Crystal; Symmetry; Method; Total magnetic moment per atom [μ_B/atom]
Y3InN4; R-3m; DFT-r2SCAN; 0.00
Cu2SiO3(SeO3); P2_1/c, #14; r2SCAN+rVV10; 0.00
Ti3W4B8; P4_2mc, #105; DFT-r2SCAN; 0.00
pyrochlore NaTaO3; -; r2SCANh; 0.00